DFT results

[r2SCAN] IrAl (Pm3̄m), Ta substituting for Ir at the (110) antiphase boundary, with a shift of 1/2[1-11], after sliding sideways from the ideal structure: magnetic moment of Ta (far from the fault) = 1.36 μB